Computed values

We ran r2SCAN meta-GGA on O_C-C_Si in 3C-carborundum (space group No. 216) (3C polytype, charge +2, C3v symmetry, atom: the defect's C, with 3 C as neighbours) and found that its on-site IFC along the stiffest principal axis (rest of the lattice fixed) is 30.9 eV/Å², its on-site force constant along the intermediate principal axis (all other atoms fixed) is 30.8 eV/Å² and its lowest eigenvalue of the single-atom Hessian (all other atoms frozen) is 21.8 eV/Å². When C_O-C_O in hafnium(IV) oxide (space group No. 29) (charge +4, at a 4-fold site of O, C1 symmetry, atom: the other of the defect's two C, with 1 C, 4 Hf and 4 O as neighbours) is calculated with r2SCAN meta-GGA, the on-site IFC along the stiffest principal axis (rest of the lattice fixed) is 56.5 eV/Å², the on-site force constant along the intermediate principal axis (all other atoms fixed) is 22.6 eV/Å² and the lowest eigenvalue of the single-atom Hessian (all other atoms frozen) is 8.12 eV/Å².